Within LC-ωPBE-D3(BJ)/SMD//B3LYP-D4 with no outer waters, the aqueous equilibrium [Cr(H2O)6]³⁺ + NH3 ⇌ [Cr(NH3)(H2O)5]³⁺ + H2O (remark: the same calculation in ωB97M-V/SMD missed its lab check; the method's mean absolute error on like measurements is 8.8 log units) is found to have a log10 of the binding constant at 25 °C of 9.1.
the aqueous equilibrium [Ru(NH3)2(H2O)4]²⁺ + NH3 ⇌ [Ru(NH3)3(H2O)3]²⁺ + H2O was studied in PBE0-D3(BJ)/SMD//B3LYP-D4 with 12 explicit outer waters (remark: the same calculation in ωB97M-V/SMD missed its lab check; the method's mean absolute error on like measurements is 2.2 log units), where its log10 of the binding constant at 25 °C equals 7.4.
the displacement of 2 H2O from aqueous [Al(H2O)6]³⁺ by one C2H3O3⁻ anion to form [Al(C2H3O3)(H2O)4]²⁺ (ligand, in any protonation state: glycolate) was studied in ωB97M-V/C-PCM//B3LYP-D4 with no outer waters (remark: the same calculation in ωB97M-V/SMD missed its lab check), where its log10 of the binding constant at 25 °C equals 17.2.
Within PBE0-D3(BJ)/SMD//B3LYP-D4 with 12 explicit outer waters, the reaction [Ce(H2O)8]³⁺ + C6H4O2²⁻ ⇌ [Ce(C6H4O2)(H2O)6]⁺ + 2 H2O in aqueous solution (ligand, in any protonation state: catecholate) (remark: the same calculation in ωB97M-V/SMD missed its lab check; the method's mean absolute error on like measurements is 2.2 log units) is found to have a log10 of the binding constant at 25 °C of 14.4.
the aqueous equilibrium [Ba(H2O)9]²⁺ + NO3⁻ ⇌ [Ba(NO3)(H2O)8]⁺ + H2O (ligand, in any protonation state: nitrate) was studied in PBE0-D3(BJ)/SMD//B3LYP-D4 with 12 explicit outer waters (remark: the same calculation in ωB97M-V/SMD missed its lab check; the method's mean absolute error on like measurements is 2.2 log units), where its log10 of the binding constant at 25 °C equals 2.1.
Within ωB97M-V/SMD//B3LYP-D4 with 12 explicit outer waters, the aqueous complexation reaction [Fe(H2O)6]³⁺ + H2NSO3⁻ = [Fe(H2NSO3)(H2O)5]²⁺ + H2O (ligand, in any protonation state: sulfamate) (remark: this method missed its lab check; the method's mean absolute error on like measurements is 1.8 log units) is found to have a log10 of the binding constant at 25 °C of -0.9 and a standard Gibbs energy of reaction at 25 °C of 5.4 kJ/mol.
aqueous-phase ligand substitution ([Cu(H2O)4]⁺ + C3H10N2 → [Cu(C3H10N2)(H2O)]⁺ + 3 H2O) (ligand, in any protonation state: 1,3-diaminopropane) was studied in ωB97M-V/C-PCM//B3LYP-D4 with no outer waters (remark: the same calculation in ωB97M-V/SMD missed its lab check), where its log10 of the binding constant at 25 °C equals 13.3.
the reaction [In(H2O)6]³⁺ + C4H5NO4²⁻ ⇌ [In(C4H5NO4)(H2O)4]⁺ + 2 H2O in aqueous solution (ligand, in any protonation state: iminodiacetate) was studied in r2SCAN-D4/SMD//B3LYP-D4 with no outer waters (remark: the same calculation in ωB97M-V/SMD missed its lab check; the method's mean absolute error on like measurements is 8.8 log units), where its log10 of the binding constant at 25 °C equals 29.1.
the aqueous-phase ligand substitution step [Ni(H2O)6]²⁺ + C2H3N ⇄ [Ni(C2H3N)(H2O)5]²⁺ + H2O (ligand, in any protonation state: acetonitrile) was studied in LC-ωPBE-D3(BJ)/SMD//B3LYP-D4 with no outer waters (remark: the same calculation in ωB97M-V/SMD missed its lab check; the method's mean absolute error on like measurements is 8.8 log units), where its log10 of the binding constant at 25 °C equals 1.1.
Within LC-ωPBE-D3(BJ)/SMD//B3LYP-D4 with no outer waters, the aqueous equilibrium [Fe(H2O)6]²⁺ + C3H4N2 ⇌ [Fe(C3H4N2)(H2O)5]²⁺ + H2O (ligand, in any protonation state: pyrazole) (remark: the same calculation in ωB97M-V/SMD missed its lab check; the method's mean absolute error on like measurements is 8.8 log units) is found to have a log10 of the binding constant at 25 °C of 2.5.
Within ωB97M-V/SMD//B3LYP-D4 with no outer waters, the aqueous complexation reaction [Ce(H2O)8]³⁺ + H3SiO4⁻ = [Ce(H3SiO4)(H2O)7]²⁺ + H2O (ligand, in any protonation state: silicate) (remark: this method missed its lab check; the method's mean absolute error on like measurements is 8.1 log units) is found to have a log10 of the binding constant at 25 °C of 11.4 and a standard Gibbs energy of reaction at 25 °C of -65.1 kJ/mol.
Within PBE0-D3(BJ)/SMD//B3LYP-D4 with 12 explicit outer waters, the formation of [Cd(H2PO4)(H2O)5]⁺ from [Cd(H2O)7]²⁺ and H2PO4⁻ with release of 2 H2O in aqueous solution (ligand, in any protonation state: phosphate) (remark: the same calculation in ωB97M-V/SMD missed its lab check; the method's mean absolute error on like measurements is 2.2 log units) is found to have a log10 of the binding constant at 25 °C of 5.1.